Computed values

SrCu3O4 (#223) by SevenNet-l3i5 (machine-learned potential) => enthalpy of formation -1.1 eV/atom
Pb2SrCaS4 (P2/m) by GGA-PBEsol => enthalpy of formation -1.4 eV/atom
BeMg3S4 (#215) by HSE => enthalpy of formation -1.4 eV/atom
LiLuNiSn (#216) by MS0 => enthalpy of formation -0.6 eV/atom